First-principles data

Calculations on YZnSn2 in P4/nmm with r²SCAN yield a lowest optical phonon frequency at Γ (imaginary shown as negative) of 50.40 cm-1.
With LDA, we obtain for orthorhombic Ba<sub>2</sub>Cu in Amm2 (remark: doubtful: it includes the strain energy of another functional's geometry) a ΔE<sub>f</sub> of 0.1 eV/atom.
With r²SCAN, we obtain for tetragonal BaZn<sub>3</sub>In in I4mm an average volume per atom of 24 A^3/atom.
With PBEsol, we obtain for monoclinic Ge<sub>5</sub>S<sub>2</sub>Te<sub>3</sub> in Cm a polycrystalline transverse sound velocity of 2.293 km s⁻¹ and a Debye temperature from elastic wave velocities of 263.9 K.
Calculations on Ba2GeO4 in Fddd with r2SCANh yield an average volume per atom of 18 A^3/atom.
With r²SCAN, we obtain for monoclinic Sr<sub>2</sub>SnPbSi in Pm (+2.4% biaxial strain parallel to (010), zero out-of-plane strain) (remark: without LO-TO splitting) a highest optical phonon frequency at Γ of 266 cm-1.
Calculations on Y4Au3Li in P4/mmm (+2.4% biaxial strain in the (001) plane, other dimensions held) with PBEsol (remark: without LO-TO splitting) yield a highest optical phonon frequency at Γ of 303 cm-1.
Calculations on orthorhombic TaNbAs<sub>2</sub>O<sub>10</sub> in Amm2 with r2SCAN+D3(BJ) (remark: doubtful) yield an electron effective mass of 1.95 m_0.